Computed values

We ran BEEF-vdW on Pd3Pt2Si4 (P3m1, No. 156) (at 10 GPa) and found that its density of states within about 0.2 eV of the Fermi level is 0.347 states/eV per atom.

We ran MGGAC on Sc3S2 (R-3m, No. 166) (-4.5% biaxial strain in the (10-10) plane) (remark: doubtful: the average over energy may be far from the value at the Fermi level itself, and can even change the other way) and found that its density of states within about 0.2 eV of the Fermi level is 0.779 states/eV per atom.

When LaCoGe3 (I4mm) is calculated with LDA (VWN), the density of states within about 0.2 eV of the Fermi level is 0.376 states/eV per atom.

When Mo4ZrN4 (I4/m) is calculated with r2SCAN, the density of states within about 0.2 eV of the Fermi level is 0.418 states/eV per atom.